Computed values

Calculations on RuB (ruthenium monoboride) (space group Immm) with DFT-HSE06 yield an average DOS within approximately ±0.2 eV of the Fermi level of 0.235 states/eV per atom and a ⟨v$_F$⟩ of 7.864 10⁵ m/s.

With DFT-PBEsol, we obtain for ordered CuSn$_{0.5}$Si$_{0.5}$P$_2$ (space group I-4) an average DOS within approximately ±0.2 eV of the Fermi level of 0.479 states/eV per atom, a Voigt–Reuss–Hill shear modulus of 21.83 GPa, a VRH Young's modulus of 60.69 GPa, a c$_{11}$ of 104.0 GPa, a c$_{12}$ of 90.48 GPa and a c$_{13}$ of 79.57 GPa.

Calculations on D1a WNi$_4$ (uniaxially strained by -2% along [100]) with optB88-vdW yield an average DOS within approximately ±0.2 eV of the Fermi level of 0.924 states/eV per atom.

With DFT-PBEsol, we obtain for ZrAl$_2$ (zirconium dialuminide) (space group P6/mmm) (uniaxially strained by -3% along [1-100]) an average DOS within approximately ±0.2 eV of the Fermi level of 0.378 states/eV per atom, a ⟨v$_F$⟩ of 6.371 10⁵ m/s and an applied uniaxial stress (σ > 0 for tension) of -6.127 GPa.

Calculations on TaNb$_2$Ti$_2$N$_5$ (space group P3m1) with DFT-r2SCAN yield an average DOS within approximately ±0.2 eV of the Fermi level of 0.487 states/eV per atom.

Calculations on TiNiP (space group P6$_3$/mmc) with LDA (VWN) yield an average DOS within approximately ±0.2 eV of the Fermi level of 0.715 states/eV per atom.

Calculations on GdIr$_2$Ga$_2$ (space group I4/mmm) (uniaxially strained by +2% along [001]) with DFT-r2SCAN yield an average DOS within approximately ±0.2 eV of the Fermi level of 0.471 states/eV per atom, a near-E$_F$ spin polarization of -10.10 %, a maximum spin magnetic moment on a single atom of 7.157 Bohr magnetons, a strain-induced change in total energy of 3.329 meV per atom and an applied uniaxial stress (σ > 0 for tension) of 2.827 GPa.

Calculations on TaRuNiZn (space group F-43m) with HISS yield an average DOS within approximately ±0.2 eV of the Fermi level of 0.543 states/eV per atom, a ⟨v$_F$⟩ of 4.727 10⁵ m/s, a c$_{11}$ of 153.8 GPa, a c$_{12}$ of 276.4 GPa and a c$_{44}$ of 115.4 GPa.

With DFT-r2SCAN, we obtain for CaPtSi$_3$ (space group I4mm) an average DOS within approximately ±0.2 eV of the Fermi level of 0.264 states/eV per atom, a Drude ħω_p (rms average over x, y and z) of 4.822 eV, a basal-plane Drude plasma energy ħω_p of 5.064 eV, an unscreened plasma frequency along c of 4.298 eV, a directionally averaged resistivity–mean free path product of 16.67 10⁻¹⁶ Ω m² and a ρ$_{0λ}$ within the basal plane of 15.71 10⁻¹⁶ Ω m².

With WC, we obtain for Cd2Fe3Si (space group R-3m) (+1.6% biaxial strain in the (0001) plane) an average DOS within approximately ±0.2 eV of the Fermi level of 0.842 states/eV per atom, a near-E$_F$ spin polarization of -57.83 % and a maximum spin magnetic moment on a single atom of 2.167 Bohr magnetons.

With DFT-PBEsol, we obtain for NiGa$_2$Se$_4$ (space group I-4) an average DOS within approximately ±0.2 eV of the Fermi level of 0.695 states/eV per atom, a near-E$_F$ spin polarization of -34.22 % and a maximum spin magnetic moment on a single atom of 0.827 Bohr magnetons.

Calculations on YAlSi (space group I4$_1$md) with M11-L yield an average DOS within approximately ±0.2 eV of the Fermi level of 0.186 states/eV per atom.

Calculations on VWIrPt (space group Pmmm) with vdW-DF-cx yield an average DOS within approximately ±0.2 eV of the Fermi level of 0.534 states/eV per atom and a ⟨v$_F$⟩ of 5.668 10⁵ m/s.

Calculations on Ga$_4$N$_3$As (space group P3m1) (+3% (10-10) biaxial strain) with DFT (LDA) yield an average DOS within approximately ±0.2 eV of the Fermi level of 0.115 states/eV per atom.

Calculations on C54-titanium disilicide with DFT-PBEsol yield an average DOS within approximately ±0.2 eV of the Fermi level of 0.366 states/eV per atom, a Drude ħω_p (rms average over x, y and z) of 5.131 eV and a directionally averaged resistivity–mean free path product of 12.23 10⁻¹⁶ Ω m². Experimentally, it has a plasma energy of 4.2 eV (optical).

With WC, we obtain for ordered Ti$_2$Ga$_{0.5}$Al$_{0.5}$N (space group P-6m2) an average DOS within approximately ±0.2 eV of the Fermi level of 0.437 states/eV per atom.

With DFT (LDA), we obtain for CrRh$_2$ (space group P6$_3$/mmc) (+1% (11-20) biaxial strain) an average DOS within approximately ±0.2 eV of the Fermi level of 0.796 states/eV per atom, a strain-induced change in total energy of 4.716 meV per atom and a direction-averaged in-plane stress σ$_{ip}$ (positive for tension) of 6.029 GPa.

With DFT-HSE06, we obtain for Ti$_3$Ir$_2$NiGa$_2$Al (space group Amm2) an average DOS within approximately ±0.2 eV of the Fermi level of 0.098 states/eV per atom.

Calculations on Cu$_3$AsTe$_2$Se$_2$ (space group C2) (uniaxially strained by +1% along [001]) with HSEsol+SOC yield an average DOS within approximately ±0.2 eV of the Fermi level of 0.029 states/eV per atom, a strain-induced change in total energy of 0.344 meV per atom and an applied uniaxial stress (σ > 0 for tension) of 0.468 GPa.

With DFT-r2SCAN, we obtain for InGa$_3$NAs$_3$ (space group Pm) an average DOS within approximately ±0.2 eV of the Fermi level of 0.030 states/eV per atom.

With DFT-r2SCAN, we obtain for GeSi$_8$C (space group R3m) (P = 16 GPa) an average DOS within approximately ±0.2 eV of the Fermi level of 0.078 states/eV per atom.

Calculations on Cr3N (space group P-6m2) with DFT-r2SCAN (remark: doubtful) yield an average DOS within approximately ±0.2 eV of the Fermi level of 0.813 states/eV per atom, a ⟨v$_F$⟩ of 2.306 10⁵ m/s, a near-E$_F$ spin polarization of 37.05 % and a maximum spin magnetic moment on a single atom of 2.528 Bohr magnetons.

Calculations on Pd$_2$Si (dipalladium silicide) (space group P4/nmm) with MN12-SX yield an average DOS within approximately ±0.2 eV of the Fermi level of 0.102 states/eV per atom.

Calculations on ordered In$_{0.5}$Ga$_{0.5}$P$_{0.5}$Sb$_{0.5}$ (space group P2$_1$/m) (lattice parameters set to InAlPSb values) with DFT-HSE06 yield an average DOS within approximately ±0.2 eV of the Fermi level of 0.254 states/eV per atom.